First-principles data

CoPtNi2Si4 (space group Pm) / DFT (r2SCAN) / volume per atom 12.6 Å^3/atom
WMo2 (space group Fmmm) / DFT (PBE) / density of electronic states g(E) within roughly 0.2 eV on either side of the Fermi level 0.572 states/eV per atom